DFT results

SrGaAlTe4 in I222, orthorhombic / LDA / me* 0.20 mₑ
PbSnPSb in R3m, rhombohedral / PBE+D3(BJ) / me* 0.36 mₑ
SiGe in P21/m, monoclinic, -1.2% isotropic strain within the (001) plane / GGA-PBE / me* 0.27 mₑ
cubic K2TeCl6 in Fm-3m / GGA-PBE / me* 0.53 mₑ
HfZr3O8 in P-4m2, tetragonal, +1.6% isotropic strain within the (001) plane / rev-vdW-DF2 / me* 0.83 mₑ
Mg3Hf2O7 in Cmc21, orthorhombic, +4.5% isotropic strain within the (001) plane / LAK / me* 0.44 mₑ
TaVO5 in P21/m, monoclinic, +1.2% [100]/[010] shear strain / PBE+D3(BJ) (remark: doubtful: the cell may not be fully relaxed) / me* 1.70 mₑ
Hf3GeO8 in C2/m, monoclinic / GGA-PBEsol / me* 0.53 mₑ
Sc3InAl2N6 in C2, monoclinic / GGA-PBEsol / me* 0.45 mₑ
GeSi3O8 in Pmmm, orthorhombic, uniaxially strained by -0.5% along [001] / GGA-PBE / me* 0.41 mₑ
Na2Zn2O3 in P43212, tetragonal, +2% isotropic strain within the (100) plane / r²SCAN / me* 0.29 mₑ
cubic perovskite BTO, +1.8% [001]/[110] shear strain / MS2 (remark: doubtful: the result may have an error that comes from the set-up or the analysis) / me* 0.63 mₑ [experiment: unstrained BaTiO3 (P4mm): electron mass = 6.5 m_e]
CaSnPbCl6 in P312, trigonal, +2.4% isotropic strain within the (0001) plane / GGA-PBEsol / me* 0.69 mₑ
Zr2HfGeO8 in Cm, monoclinic, with the lattice vectors of Zr2TiGeO8 / BLYP (remark: doubtful) / me* 1.13 mₑ
Zn4S3O in Cm, monoclinic, -2.4% isotropic strain within the (010) plane / PBEsol+D3 / me* 0.20 mₑ
InAlO3 in P63/mmc, hexagonal / GGA-PBE / me* 0.27 mₑ
InGa2N3 in P3m1, trigonal / SCAN / me* 0.10 mₑ
MgZn5O6 in Cm, monoclinic, -0.8% isotropic strain within the (001) plane / GGA-PBE / me* 0.18 mₑ
SbNbC2, two-dimensional crystal / GLLB-SC / me* 0.27 mₑ
iron trigallide in P42/mnm, tetragonal, -1.2% isotropic strain within the (001) plane / r²SCAN / me* 0.89 mₑ
KNaGeAs2 in Ima2, orthorhombic / GGA-PBEsol (remark: doubtful) / me* 0.13 mₑ
Cs3LuBr6 in Fm-3m, cubic / RPBE / me* 0.36 mₑ
Cs4PdNiAs4 in C2/m, monoclinic / GGA-PBEsol / me* 0.63 mₑ
InOH in Fddd / r2SCAN+D3(BJ)-ATM / me* 0.51 mₑ
InSbSe2Te in R3m, rhombohedral / LDA (remark: doubtful: the gap is so narrow that the bands may be inverted) / me* 0.17 mₑ
In2Al3AsSb4 in Imm2, orthorhombic / GGA-PBE / me* 0.03 mₑ
Li8GeO6 in R-3, rhombohedral, +0.8% isotropic strain within the (0001) plane / GGA-PBE / me* 0.66 mₑ
GaAlO3 in Cm, monoclinic, -3% isotropic strain within the (001) plane / GGA-PBEsol / me* 0.33 mₑ
α-potassium borohydride in F-43m, cubic / WC / me* 0.65 mₑ
MgZn7O8 in Pm, monoclinic, uniaxially strained by +0.8% along [010] / GGA-PBE / me* 0.17 mₑ
GeSb2S2Te2 in R3m, rhombohedral / LDA / me* 0.16 mₑ
Sr2PtSO6 in I4/m, tetragonal / GGA-PBE / me* 1.29 mₑ